Computed values

| Formula | Symmetry | Case | Theory | Bond length r(H–B) in the defect centre [Å] | Total spin magnetic moment [μB] |
|---|---|---|---|---|---|
| h-BN | P6_3/mmc | H_i center, exp. lattice, q = -1, C3v | r2SCAN | 1.206 | 0 |